Calculated properties

hexagonal niobium disilicide [P6<sub>2</sub>22], H in an interstitial position (H<sub>i</sub>), under 1 bar of H2, if no compound forms by RPBE on rescaled r2SCAN geometries (remark: not checked against measurements) → log10 of the solubility in H atoms per host atom (100 °C) -15.9, log10 of the solubility in H atoms per host atom (400 °C) -10.4, log10 of the solubility in H atoms per host atom (800 °C) -7.9
hexagonal hafnium diboride [P6/mmm], H in an interstitial position (H<sub>i</sub>), under 1 bar of H2, if no compound forms by r2SCAN+rVV10 on rescaled r2SCAN geometries (remark: not checked against measurements) → log10 of the solubility in H atoms per host atom (100 °C) -27.2, log10 of the solubility in H atoms per host atom (400 °C) -16.7, log10 of the solubility in H atoms per host atom (800 °C) -11.8